Computed values

When a Ga atom (bonded to 5 O; 3.37 Å from the defect) at an O vacancy holding one H (charge +1; as H on metal; the missing O was bonded to 2 In and 2 Ga; nearest metals Ga at 1.6 Å, In at 2.2 Å, In at 2.3 Å, Ga at 2.6 Å and Ga at 3.6 Å) in non-crystalline In-Ga oxide of metal composition In:Ga = 1:1 is calculated with HSE06 on r²SCAN geometries (remark: such values missed their lab check; a learned potential made the glass), the ⁷¹Ga quadrupole coupling constant (C_Q) is -18.6 MHz.
When a Zn atom (bonded to 4 O; 2.38 Å from the defect) at interstitial H (charge +1; as a hydroxyl; nearest metals Zn at 2.4 Å, In at 2.7 Å, In at 2.8 Å, In at 3.0 Å and In at 3.5 Å) in non-crystalline In-Zn oxide of metal composition In:Zn = 5:1 is calculated with HSE06 on r²SCAN geometries (remark: such values missed their lab check; a learned potential made the glass; the sign means little, as η is near 1), the zinc-67 quadrupolar coupling C_Q is -16.8 MHz.